Simulation summary

According to CCSD(T)//ωB97X-D3(BJ), the gas-phase dissociative ionization e⁻ + InH(OMe) → InH⁺ + OCH3 + 2 e⁻ (remark: not checked against measurements) has a minimum energy thermochemically required for the reaction at 0 K of 9.86 eV.